At the DFT-r2SCAN level, VFe3Al2 in Cmmm (remark: the magnetic order is undecided) shows a net magnetic moment μ of 0.00 μB/atom.

At the r2SCAN+rVV10 level, wolframite-type MgWO₄(010) surface in P2/c (against: Si) shows a depth of the valence band maximum below the vacuum level in semilocal DFT of 7.29 eV and a semilocal electron affinity χ = E_vac − EC of 3.50 eV.

According to r2SCANh, TiBe₈Sn₇As₁₂P₄ in P1 has a mean atomic volume of 21.3 Å³/atom.

According to a calculation of effective masses (r2SCAN on HSE06's structure, without spin-orbit coupling), Zn₂InPN₄ in Pc has a m*_DOS,e of 0.27 m_e, a valence-band DOS effective mass of 1.19 m_e, an average hole effective mass of 1.14 m_e, a minimum energy separation to the next conduction band for states near the CBM of 2.26 eV, a lightest principal electron mass of 0.27 m_e and an electron effective mass in the heaviest direction of 0.28 m_e.

At the DFT-HSE06 level, Cu₄CdZnSn₂S₈ in P4̄2m shows a hole Fermi surface complexity factor (HSE06) of 2.3, a HSE06 hole effective mass along the lightest direction of 0.85 m_e, a HSE06 hole effective mass along the heaviest direction of 0.93 m_e, a minimum vertical separation between the two highest valence bands near the VBM (HSE06) of 0.01 eV, an assured hole Fermi surface complexity factor (HSE06) of 2.3 and an assured DOS mass md* for holes from HSE06 of 1.55 m_e.

When WO3 (P21/c) is measured, the smallest direct gap is 3.5 eV (direct optical gap, photoelectrochemical). According to DFT-HSE06, WO3 in P4/nmm has a calculated direct band gap of 1.74 eV.

According to RPBE, Zr₂TiN₃ in Immm has a H adsorption energy (RPBE) of 0.037 eV.

At the r2SCAN+rVV10 level, In₄As₃P in P4̄3m shows a bulk modulus B0 of 63 GPa.

At the DFT-r2SCAN level, Y₁₁Pd₄Cd₉(120) surface in Cmmm shows an E_vac − EF of 3.60 eV.

At the DFT-r2SCAN level, MgAg₃Sn in Cmcm shows a density ρ of 8.19 g/cm³, a formation energy with respect to competing phases of 44 meV per atom, an atomisation energy per atom of 2.78 eV/atom and a DOS at EF of 0.27 per eV per atom.

At the DFT-r2SCAN level, the (001) surface of FeZn in P4/nmm shows an E_vac − EF of 4.10 eV.

According to DD-RSH-CAM, as a correction to r2SCAN+rVV10, Ag₂HgSiTe₂Se₂(100) surface in C2 has a DD-RSH-CAM ionization potential of 5.24 eV and a DD-RSH-CAM electron affinity of 3.97 eV.

According to DFT-r2SCAN, Mn₃FeGa₄(103) surface in P4/mmm has an E_vac − EF of 4.43 eV.

According to DFT-r2SCAN, Ba₄Bi₂O(001) surface in I4/mmm (remark: the crystal distorts in a learned potential) has a depth of the valence band maximum below the vacuum level in semilocal DFT of 3.52 eV and a semilocal electron affinity χ = E_vac − EC of 2.63 eV.

According to DFT-r2SCAN, Ca₃MgPt₈ in R3m has a mean atomic volume of 18.3 Å³/atom.

At the G0W0 with the Bethe-Salpeter equation (from r2SCAN) level, Ti₄SnO₁₀ in P1̄ shows a calculated optical band gap (G0W0-BSE) of 3.22 eV, a lowest zero-momentum exciton energy EX (G0W0/BSE) of 3.22 eV and a calculated Eb of the optical-gap exciton of 0.31 eV.

According to r2SCAN+rVV10, YAgTe₂ in P3m1 has a G of 13 GPa and a Young's modulus of elasticity of 35 GPa.

According to DFT-r2SCAN, α-Zn2P2O7 in C2/c has a bulk modulus B0 of 110 GPa.

According to r2SCAN+rVV10, an As-on-Se substitution (As_Se) in RbYSe₂ in R3̄m has a defect Huang-Rhys factor S of 21.2 and a width of the acceptor-related luminescence band at room temperature of 0.37 eV.

According to r2SCAN+U+rVV10, Ti₂VO₄(100) surface in Fdd2 has an E_surf of 1.85 J/m².

At the vdW-DF-cx level, ZrMoO4 in I41/amd shows a ΔEf of -2.62 eV/atom.

At the DFT-r2SCAN level, TiCd₅ in Cmmm shows a density ρ of 8.31 g/cm³, a formation energy with respect to competing phases of 20 meV per atom, an atomisation energy per atom of 1.68 eV/atom and a DOS at EF of 0.36 per eV per atom.

According to DFT-r2SCAN, the (211) surface of CeCu2In in Fm-3m has an E_vac − EF of 3.34 eV.

According to DFT-r2SCAN, YIrSi in Pnma has a ΔEf of -1.14 eV/atom.

At the r2SCAN+rVV10 level, Ca₃AlSb₃ in Pnma shows a net magnetic moment μ of 0.00 μB/atom.

At the RPBE level, the (201) surface of Mg2MnPd5 in Pbam shows a H adsorption energy (RPBE) of -0.41 eV.

At the r2SCAN+rVV10 level, Ba(C₃H₂O₃N₃)₂·2H₂O in P1̄ shows a calculated energy gap of 5.02 eV.

According to DFT-r2SCAN, Y₄IrGa₃ in Pmm2 has a net magnetic moment μ of 0.00 μB/atom.

According to r2SCAN0, Y₈GaAl₇O₂₄ in P1̄ has a density ρ of 5.56 g/cm³ and a formation energy with respect to competing phases of 7 meV per atom.

According to r2SCAN+rVV10, a neutral Ag vacancy in AgIn3P2Te2 in P-4m2 has a change in net spin moment caused by a single vacancy of 0.01 Bohr magnetons.

At the r2SCAN+U+rVV10 level, Pb₅Ti₅O₁₄ in P1 shows a ΔEf of -2.44 eV/atom.

According to DFT-HSE06, LiY(SeO₄)₂ in I4̄ has a calculated energy gap of 5.71 eV.